Computed values

formula & symmetry & system & theory & E$_{vac}$ − E$_F$ [eV] \\
\hline
ordered NbAs$_{0.5}$P$_{0.5}$ (010) & No. 44 & film 15.3 angstroms in thickness & WC & 4.37 \\
MnCoSb$_4$ (110) & No. 10 & film 5.7 angstroms in thickness & DFT (PBEsol) & 4.36 \\
AgAu & - & (101) film, about 10 Å thick ({111} on the underlying cubic axes) & DFT (PBE) & 4.84 \\
ZrSnSe4 & P2/m & sheet, 1 layer & vdW-DF-cx & 5.92 \\